compound & symmetry & functional & formation enthalpy [eV per atom] & experiment \\
\hline
ZnSeO$_3$·H$_2$O & P2$_1$/c & r²SCAN+rVV10 & -1.17 & formation enthalpy = -943.9 kJ/mol for ZnSeO3(H2O) (298 K, approximate, derived from dissolution enthalpy, acid solution calorimetry) \\
FeLa$_2$Sb$_4$ & P$\bar{4}$m2 & r2SCAN & -0.83 & - \\
Li5TaO5 & I-4 & r2SCAN & -2.48 & - \\
Sr$_2$Sb$_2$O$_2$S$_3$ & C2/m & r2SCAN & -1.71 & - \\
PdBa$_2$O$_3$ & Immm & HSE06 & -2.05 & - \\
HfTa2B7 & P-1 & r2SCAN & -0.77 & - \\
diyttrium tritelluride & Fddd & PBE & -1.45 & - \\
BiSrF$_6$ & C222 & r2SCAN & -2.99 & - \\